- Mg3Pt4Zn [C2/m], In substituting for Mg (next to 8 Pt and 4 Zn), 1 in 12: hybrid DFT (HSE06) substitution energy 0.75 eV
- triclinic ScY$_{3}$La$_{2}$Te$_{6}$ [P$\bar{1}$], neutral lanthanum self-interstitial (La$_\text{i}$), supercell of 36 atoms: hybrid DFT (HSE06) density of states within about 0.4 eV of the Fermi energy 0.546 states/eV per atom